Computed values

Calculations on trigonal Ag3Cs2BH4 (P3, No. 143) with r²SCAN+rVV10 yield a minimum plasma energy over polarizations of 0.25 eV, a fraction of incident solar radiation absorbed by a flat surface of 44 %, a plasmonic FOM (−Re ε/Im ε) at 633 nm of 1.38, a reflectance at 633 nm of 58 %, a T_vis (daylight, 10 nm thick film) of 90 % and an absolute reflectance anisotropy between polarizations at 633 nm of 71 points.